{"compound": "quartz (O2Si)", "space_group": "P3_221", "system": "C at an interstitial site, charge -1, spin 1/2, about C1 symmetry, nucleus: O with 1 C at 1.33 Å and 1 Si at 1.84 Å, part of the defect, 1.33 Å from the atom with the most spin", "method": "HSE06", "¹⁷O A_iso [MHz]": -36.0, "¹⁷O dipolar hyperfine coupling T (A∥ = a_iso + 2T) [MHz]": -37.2, "Voronoi spin population of the atom [electrons]": 0.206, "s-orbital spin population in the atom's PAW sphere [electrons]": 0.005, "integrated p spin density inside the atomic PAW sphere [electrons]": 0.167}